r2SCAN+rVV10 run on a-SiCN:H with 39 at.% H (modeled as Si36N22C28H54), one triplet O2 molecule, bottleneck ring of one model cell (12 Si, 5 C, 7 N), center-to-nearest-atom distance 1.47 Å in the undisturbed glass, minimum contact distance 2.00 Å (O···H) (remark: the glass is a bond-switching model; the search can miss sites where the gas takes an electron or reacts) finished: length of the hop over the barrier = 7.2 Å, largest net move of an atom of the glass in the hop over the barrier = 0.1 Å, barrier of that single hop from its shallower side (at coarser settings) = 1.26 eV, barrier of that single hop from its deeper side (at coarser settings) = 1.35 eV
r2SCAN+rVV10 run on amorphous SiO2 with one OH group per six Si atoms (Si36O75H6 model), one CH4 molecule, one amorphous cell, at its Si10O10 ring bottleneck, nearest atom 2.37 Å from the center in the gas-free matrix, minimum penetrant–matrix distance H–O 2.02 Å (remark: the glass is a bond-switching model) finished: length of the hop over the barrier = 4.2 Å, largest net move of an atom of the glass in the hop over the barrier = 0.2 Å, barrier of that single hop from its shallower side (at coarser settings) = 0.57 eV, barrier of that single hop from its deeper side (at coarser settings) = 1.13 eV
r2SCAN+rVV10 run on SiOCN glass (H atomic fraction 11%, model stoichiometry Si40O40N18C10H14), one triplet O2 molecule, at one cell's bottleneck, in a ring of 8 Si, 1 C, 2 N and 5 O atoms, centred 2.12 Å from the nearest atom of the undisturbed glass, closest contact O to H 2.27 Å (remark: the glass is a bond-switching model; the search can miss sites where the gas takes an electron or reacts) finished: length of the hop over the barrier = 5.4 Å, largest net move of an atom of the glass in the hop over the barrier = 0.0 Å, barrier of that single hop from its shallower side (at coarser settings) = 0.38 eV, barrier of that single hop from its deeper side (at coarser settings) = 0.38 eV
r2SCAN+rVV10 run on a-SiCN:H with 21 at.% H (modeled as Si46N32C26H28), one CO2 molecule, bottleneck ring of one model cell (10 Si, 6 C, 4 N), center-to-nearest-atom distance 1.66 Å in the undisturbed glass, minimum contact distance 2.18 Å (O···H) (remark: the glass is a bond-switching model; for the intact gas, which may also react with the glass) finished: length of the hop over the barrier = 2.8 Å, largest net move of an atom of the glass in the hop over the barrier = 0.4 Å, barrier of that single hop from its shallower side (at coarser settings) = 0.29 eV, barrier of that single hop from its deeper side (at coarser settings) = 0.73 eV
r2SCAN+rVV10 run on amorphous sp²-bonded BN, one N2 molecule, at one cell's bottleneck, in a ring of 5 B and 5 N atoms, centred 1.93 Å from the nearest atom of the undisturbed glass, closest contact N to B 1.95 Å (remark: the glass is a bond-switching model; for the intact gas, which may also react with the glass) finished: length of the hop over the barrier = 7.0 Å, largest net move of an atom of the glass in the hop over the barrier = 0.1 Å, barrier of that single hop from its shallower side (at coarser settings) = 5.54 eV, barrier of that single hop from its deeper side (at coarser settings) = 5.76 eV
r2SCAN+rVV10 run on borophosphosilicate glass (BPSG) with 3 B and 2 P atoms per 14 Si atoms (Si28B6P4O75 cell), one N2 molecule, one cell's bottleneck, ring composition 4 Si, 1 B, 2 P, 7 O, center 1.9 Å from the nearest unperturbed host atom, shortest guest–host distance 2.45 Å (N–O) (remark: the glass is a bond-switching model) finished: length of the hop over the barrier = 5.3 Å, largest net move of an atom of the glass in the hop over the barrier = 0.6 Å, barrier of that single hop from its shallower side (at coarser settings) = 0.73 eV, barrier of that single hop from its deeper side (at coarser settings) = 1.15 eV
r2SCAN+rVV10 run on H-free a-SiO_xC_y with 9 at.% C (cell composition Si42C10O64), one Kr atom, bottleneck of one cell, ring = 10 Si + 1 C + 9 O, d(bottleneck center–nearest atom) = 2.31 Å in the unperturbed host, guest–host d_min = 2.62 Å for Kr···O (remark: the glass is a bond-switching model) finished: length of the hop over the barrier = 6.1 Å, largest net move of an atom of the glass in the hop over the barrier = 0.1 Å, barrier of that single hop from its shallower side (at coarser settings) = 1.71 eV, barrier of that single hop from its deeper side (at coarser settings) = 1.71 eV
r2SCAN+rVV10 run on densified amorphous SiO2, one CH4 molecule, at one cell's bottleneck, in a ring of 7 Si and 7 O atoms, centred 1.84 Å from the nearest atom of the undisturbed glass, closest contact H to O 1.82 Å (remark: the glass is a bond-switching model) finished: length of the hop over the barrier = 4.9 Å, largest net move of an atom of the glass in the hop over the barrier = 0.9 Å, barrier of that single hop from its shallower side (at coarser settings) = 1.62 eV, barrier of that single hop from its deeper side (at coarser settings) = 1.72 eV
r2SCAN+rVV10 run on amorphous Nb2O5, one H2 molecule, at one cell's bottleneck, in a ring of 5 Nb and 5 O atoms, centred 1.75 Å from the nearest atom of the undisturbed glass, closest contact H to O 2.12 Å (remark: a learned potential made the glass) finished: length of the hop over the barrier = 3.4 Å, largest net move of an atom of the glass in the hop over the barrier = 0.3 Å, barrier of that single hop from its shallower side (at coarser settings) = 0.66 eV, barrier of that single hop from its deeper side (at coarser settings) = 0.71 eV
r2SCAN+rVV10 run on organosilicate glass (SiCOH) with two methyl groups to three Si (modelled as Si27C18O45H54), one Cl2 molecule, at one cell's bottleneck, centred 1.57 Å from the nearest atom of the undisturbed glass, closest contact Cl to H 2.40 Å (remark: the glass is a bond-switching model; for the intact gas, which may also react with the glass) finished: length of the hop over the barrier = 3.7 Å, largest net move of an atom of the glass in the hop over the barrier = 1.7 Å, barrier of that single hop from its shallower side (at coarser settings) = 0.08 eV, barrier of that single hop from its deeper side (at coarser settings) = 0.58 eV
r2SCAN+rVV10 run on amorphous SiBCN with 8% H (modelled as Si28B24N54C8H10), one CH4 molecule, at one cell's bottleneck, in a ring of 5 Si, 3 B, 2 C and 6 N atoms, centred 1.58 Å from the nearest atom of the undisturbed glass, closest contact H to B 1.81 Å (remark: the glass is a bond-switching model; for the intact gas, which may also react with the glass) finished: length of the hop over the barrier = 11.2 Å, largest net move of an atom of the glass in the hop over the barrier = 1.5 Å, barrier of that single hop from its shallower side (at coarser settings) = 2.08 eV, barrier of that single hop from its deeper side (at coarser settings) = 2.12 eV
r2SCAN+rVV10 run on fluorosilicate glass (SiOF) with 7% F (modelled as Si36F8O68), one NO molecule, at one cell's bottleneck, in a ring of 8 Si and 8 O atoms, centred 2.41 Å from the nearest atom of the undisturbed glass, closest contact N to O 2.66 Å (remark: the glass is a bond-switching model; the search can miss sites where the gas takes an electron or reacts) finished: length of the hop over the barrier = 4.0 Å, largest net move of an atom of the glass in the hop over the barrier = 0.3 Å, barrier of that single hop from its shallower side (at coarser settings) = 0.10 eV, barrier of that single hop from its deeper side (at coarser settings) = 0.42 eV